wurtzite aluminium nitride (P63mc, hexagonal), N_Al, charge -2, spin 1, about Cs symmetry, nucleus: Al with 4 N at 1.86 to 1.93 Å, 2.41 Å from the atom with the most spin, mean of 2 alike by HSE06 (remark: the isotropic part lacks core polarization) -> isotropic ²⁷Al HFCC 25.2 MHz, axial hyperfine coupling constant b of ²⁷Al with A∥ = a + 2b 2.26 MHz
gas-phase dissociative ionization e⁻ + Ni(C2Me2)(CO)3 → Ni(CO)3⁺ + MeC≡CMe + 2 e⁻, C2Me2: 2-butyne by ωB97M-V//ωB97X-D3(BJ) (remark: not checked against measurements; far from the other functionals; the double hybrid and the other functionals disagree) -> 0 K thermochemical threshold energy 8.10 eV
SiO2-capped Si0.5Ge0.5(001) pseudomorphically strained to silicon, Si atom (bonded to 3 Si at 2.34 to 2.36 Å and 1 Ge at 2.40 Å; 2.0 Å into the Si0.5Ge0.5 from the interface) in a stack by r2SCAN ΔSCF on HSE06 geometries (remark: atoms' shifts narrowly missed their lab check; one small model of the interface; the alloy is an ordered stand-in; the frozen core made Si's shifts 12% too large in test molecules) -> silicon 2p binding energy minus its average over the interior of the Si0.5Ge0.5 -0.13 eV
RP-phase Sr3Ti2O7 with 2 Zr_Ti per 2 f.u., lowest arrangement found, stress-free, space group P21/m, the ideal Ruddlesden-Popper cell's axes a ≤ b, single domain at 0 K and fixed strain by r2SCAN+rVV10 with PBEsol's Born charges and ε∞ (remark: this method missed its lab check; functionals disagree on whether it's polar; its symmetry isn't settled) -> lowest principal static k-value 22.6, intermediate principal static dielectric constant 39.7, maximum principal static relative permittivity 74.6
[1-210]-tilt (10-12) symmetric grain boundary in hexagonal close-packed rhenium by r2SCAN (remark: not checked against measurements) -> work of separation, W_sep 6.41 J/m²
elemental rhodium (Fm-3m, cubic), vacancy-trapped nitrogen, equilibrium vacancies, 1 bar N2, compound formation excluded by PBEsol on rescaled r2SCAN geometries (remark: not checked against measurements) -> log10 of the nitrogen solubility (atoms per host atom) at 100 °C -40.3, log10 of the nitrogen solubility (atoms per host atom) at 400 °C -24.0, log10 of the nitrogen solubility (atoms per host atom) at 800 °C -16.3
thermal Mo ALD on Mo(110) using sequential pulses of CpMo(CO)2(allyl), NH3 and H2, doses: 10 Pa for 2 s then 100 Pa for 10 s then 100 Pa for 10 s, with 5 s purges by a mean-field microkinetic model on RPBE//rev-vdW-DF2 (worse than guessing on published processes) (remark: this model missed its lab check; the precursor already loosens a ligand as it lands; the model has no sink for the precursor's carbon, so any that stays limits growth; no growth of Mo, with solid C favoured; that may be false, as this functional puts deposition too far uphill; not yet steady) -> net Mo atom uptake per ALD cycle at 300 °C 0.00 atoms/nm²
reaction Cu(dmap)2* → Cu(CH3N(CH3)CH2C(CH3)O)(dmap)* + H* on Al-terminated θ-CuAl2(001) precovered with 15.9 Al per nm², 1.83 nm² cell, dmap: 1-dimethylamino-2-propoxide by harmonic transition-state theory on r2SCAN+rVV10//rev-vdW-DF2 (remark: the same calculation in rev-vdW-DF2 missed its lab check on clean surfaces' barriers; may be too fast, as any rise to the separated fragments isn't counted) -> log10 of the reactive sticking coefficient at 300 °C 0.0
the gas-phase ion-pair formation e⁻ + SiFBrI2 → SiBrI2⁺ + F⁻ + e⁻ by r2SCAN-D4//ωB97X-D3(BJ) (remark: not checked against measurements) -> 0 K thermochemical threshold energy 10.19 eV
amorphous InGaZnO4 of low density (5.53 g/cm³), O atom (bonded to 2 Ga and 1 Zn at 1.86 to 1.95 Å), defect-free, quenched sample 6 by LAK on r2SCAN geometries (remark: such values missed their lab check; a learned potential made the glass) -> nuclear quadrupole coupling constant C_Q of ¹⁷O 4.32 MHz
Ga-Zn-O in the amorphous phase (Ga:Zn at. ratio 5:1), O atom (bonded to 2 Ga and 1 Zn; 3.74 Å from the defect) at interstitial H (charge -1; as a hydroxyl; nearest metals Ga at 2.3 Å, Ga at 2.4 Å, Ga at 2.4 Å, Ga at 2.9 Å and Ga at 3.0 Å) by r2SCAN (remark: such values missed their lab check; a learned potential made the glass; metals trap two of the electrons, and in HSE06 such forms are almost never as stable as charge +1) -> nuclear quadrupole coupling constant C_Q of ¹⁷O 5.01 MHz, asymmetry parameter η of the electric field gradient tensor 0.34
molybdenum mononitride (Pnma, orthorhombic), Co_i by optB86b-vdW on r2SCAN geometries (remark: not checked against measurements; the perfect host can distort, which makes this less sure) -> dissolution energy of Co, referenced to bulk Co 3.59 eV